[PBEsol] Hf2FeCu in Fm-3m, neutral Cu-on-Hf antisite, 32-atom cell, from the pure elements: energy of formation = 1.0 eV
[BEEF-vdW] WB₄ in P6₃/mmc, neutral W vacancy (VW), tungsten-rich, 40 atoms/cell (remark: doubtful: it includes the strain energy of another functional's geometry): energy of formation = 5.8 eV
[r2SCAN] Ti3W5 in C2/m, neutral Ti-on-W antisite (next to 4 Ti and 4 W), 24-atom cell, W-rich: energy of formation = 0.3 eV
[HSE06] MoNb₁₀ in C2/m, neutral Nb vacancy (VNb) (site 2 of 5), niobium-rich, 33 atoms/cell (remark: doubtful: it includes the strain energy of another functional's geometry): energy of formation = 3.3 eV